1. Si occupying one C site near the interface between (1-100)-oriented 4H-SiC and its SiO2 overlayer, interface 2, depth 0.2 Å into a-SiO2, CN(O) = 1, CN(Si) = 3: HSE06 hybrid DFT (remark: one site in one model; one charge is only metastable; this method missed its lab check) vertical (-1 → 0) level relative to the valence band maximum of 4H-SiC 2.81 eV, structural relaxation energy after vertical charging, q = -1 to q = 0 0.71 eV, offset ΔQ of the potential energy minima in the configuration coordinate diagram, 0/-1 2.8 amu^½ Å